We ran r2SCAN+U on Na6MgAl4CrO12 in Pc and found that its theoretical density is 2.81 g/cm³ and its E_hull (compound itself excluded from the hull) is 73 meV atom⁻¹.
We ran r2SCANh on Ca3HgTi4O12 in P4_2mc (remark: without LO-TO splitting) and found that its highest optical phonon frequency at Γ is 827 cm-1.